First-principles data

| Formula | Symmetry | Functional | Result |
|---|---|---|---|
| Cd<sub>2</sub>MgS<sub>3</sub> | Cc | DFT (PBEsol) | Hill shear modulus 17.63 GPa; Hill Young's modulus E<sub>H</sub> 48.19 GPa; isotropic Poisson ratio (VRH) 0.367; polycrystalline longitudinal sound velocity 4.589 km s⁻¹; polycrystalline transverse sound velocity 2.104 km s⁻¹ |
| Co<sub>2</sub>NiPd<sub>2</sub>Al<sub>5</sub> | P-1 | MACE-MPA-0 (machine-learned potential) | Hill shear modulus 61.50 GPa; Hill Young's modulus E<sub>H</sub> 164.3 GPa; isotropic Poisson ratio (VRH) 0.336; polycrystalline longitudinal sound velocity 6.058 km s⁻¹; polycrystalline transverse sound velocity 3.011 km s⁻¹; Debye temperature (elastic) 429.6 K |
| Rb<sub>2</sub>CuRhF<sub>6</sub> | Fm-3m | PET-MAD-S 1.6+D3(BJ) (machine-learned potential) | Hill shear modulus 17.79 GPa; Hill Young's modulus E<sub>H</sub> 49.42 GPa; C<sub>11</sub> 87.19 GPa; C<sub>12</sub> 68.03 GPa; C<sub>44</sub> 26.89 GPa; isotropic Poisson ratio (VRH) 0.389 |
| Mg<sub>3</sub>Sc<sub>2</sub>O<sub>6</sub> | R3m | SevenNet-l3i5 (machine-learned potential) | Hill shear modulus 56.05 GPa; Hill Young's modulus E<sub>H</sub> 147.6 GPa; C<sub>11</sub> 227.6 GPa; C<sub>12</sub> 129.5 GPa; C<sub>13</sub> 75.67 GPa; C<sub>33</sub> 201.7 GPa |
| Na<sub>2</sub>Li<sub>2</sub>IrO<sub>4</sub> | C2/m | PET-OMat-S (machine-learned potential) | Hill shear modulus 48.38 GPa; Hill Young's modulus E<sub>H</sub> 119.0 GPa; isotropic Poisson ratio (VRH) 0.230; polycrystalline longitudinal sound velocity 5.235 km s⁻¹; polycrystalline transverse sound velocity 3.102 km s⁻¹; Debye temperature (elastic) 451.8 K |
| V<sub>4</sub>CuTe<sub>8</sub> | F-43m | PET-OMat-S (machine-learned potential) | Hill shear modulus 27.25 GPa; Hill Young's modulus E<sub>H</sub> 67.75 GPa; C<sub>11</sub> 82.28 GPa; C<sub>12</sub> 24.87 GPa; C<sub>44</sub> 26.31 GPa; isotropic Poisson ratio (VRH) 0.243 |
| Mg<sub>3</sub>WAu<sub>12</sub> | P4/mmm | EAM (force field) | Hill shear modulus 26.05 GPa; Hill Young's modulus E<sub>H</sub> 73.16 GPa; C<sub>11</sub> 145.0 GPa; C<sub>12</sub> 117.2 GPa; C<sub>13</sub> 118.6 GPa; C<sub>33</sub> 142.6 GPa |
| Ni2AgSn4 | R-3m | PET-OMat-S (machine-learned potential) | Hill shear modulus 31.78 GPa; Hill Young's modulus E<sub>H</sub> 83.41 GPa; C<sub>11</sub> 114.8 GPa; C<sub>12</sub> 55.80 GPa; C<sub>13</sub> 49.47 GPa; C<sub>33</sub> 128.1 GPa |